Simulation summary

Calculations on wurtzite-type ZnO containing La at 4.17% of cation sites and charge-balancing cation vacancies at 2.08% of cation sites (stress-free, one quasi-random Zn45La2O48 cell) with HSE06 on r2SCAN+rVV10 geometries (remark: this method missed its lab check) yield a calculated E_gap (counting any defect levels) of 2.74 eV.
Calculations on a bilayer of GaSe-type Ga2SSe (Se-Ga-Ga-S from the bottom) on SnS2 in AbC BaaB stacking (sites lettered from the bottom, anions in capitals, strained to a common lattice) with r2SCAN+rVV10 (remark: not checked against measurements) yield a calculated E_gap of 0.90 eV.
Calculations on ZrO2 in the monoclinic P21/c phase, anion-doped with Se on 1.56% of anion sites (stress-free, Zr32O63Se cell) with LDA (remark: not checked against measurements) yield a calculated E_gap (counting any defect levels) of 2.49 eV.
Calculations on wurtzite AlN with Ca on 16.7% of the cation sites and Ti on 16.7% of the cation sites ((0001) film at -3% biaxial strain, one quasi-random Al32Ca8Ti8N48 cell, uniform polarization reversal through the layered hexagonal structure) with HSE06 on r2SCAN+rVV10 geometries yield a calculated E_gap (at the transition state) of 2.35 eV.
With HSE06, we obtain for Sr- and Ta-codoped o-HfO2 (Pca2₁), Sr at 3.12% and Ta at 6.25% of the cation sublattice (stress-free, one quasi-random Hf29Ta2SrO64 cell) (remark: not checked against measurements) a calculated E_gap (counting any defect levels) of 5.35 eV.
With HSE06 on r2SCAN+rVV10 geometries, we obtain for antipolar Pbca-HfO2 with 6.25% of the host cations replaced by tin (clamped to the polar phase's (111) plane at 0% biaxial strain, in its own lowest orientation, one quasi-random Hf30Sn2O64 cell) (remark: not checked against measurements) a calculated E_gap (counting any defect levels) of 5.62 eV.
With HSE06 on r2SCAN+rVV10 geometries, we obtain for a bilayer of α-In2Se3-type Al2Te3 (fourfold side down) in AbBcA CaAbC stacking (sites lettered from the bottom, anions in capitals) (remark: not checked against measurements; rough, as the gap is nearly or fully closed) a calculated E_gap of 0.06 eV.
Calculations on lanthanum and tantalum co-doped Hf0.5Zr0.5O2, monoclinic P21/c polymorph, 6.25% and 6.25% of cation sites respectively (clamped to the polar phase's (001) plane at -2% biaxial strain, in its own lowest orientation, one quasi-random Hf14Zr14La2Ta2O64 cell) with HSE06 on r2SCAN+rVV10 geometries (remark: not checked against measurements) yield a calculated E_gap (counting any defect levels) of 5.16 eV.
With HSE06 on r2SCAN+rVV10 geometries, we obtain for layered hexagonal (held flat) Al0.75Sc0.25N with Be on 2.08% of the cation sites and O on 2.08% of the anion sites (stress-free, one quasi-random Al35Sc12BeN47O cell) (remark: this method missed its lab check) a calculated E_gap (counting any defect levels) of 3.11 eV.
With HSE06 on r2SCAN+rVV10 geometries, we obtain for La- and Ta-codoped o-HfO2 (Pca2₁), La at 6.25% and Ta at 6.25% of the cation sublattice ((001) film at 0% biaxial strain, one quasi-random Hf28La2Ta2O64 cell, lowest unconstrained path found for polarization reversal in 32 formula units) a calculated E_gap (at the transition state) of 5.35 eV.
With HSE06 on r2SCAN+rVV10 geometries, we obtain for Pca2₁ ZrO2 with 6.25% Nd on cation sites, compensated by vacancies on 1.56% of O sites ((001) film at 0% biaxial strain, one quasi-random Zr30Nd2O63 cell, uniform polarization reversal with oxygen crossing the cation planes, through Pbcm) (remark: 4f levels left out) a calculated E_gap (at the transition state) of 4.78 eV.
Calculations on Pca2₁ Hf0.5Zr0.5O2 with 6.25% Lu on cation sites, compensated by vacancies on 1.56% of O sites ((111) film at 0% biaxial strain, one quasi-random Hf15Zr15Lu2O63 cell, uniform polarization reversal through the tetragonal structure) with HSE06 on r2SCAN+rVV10 geometries yield a calculated E_gap (at the transition state) of 5.38 eV.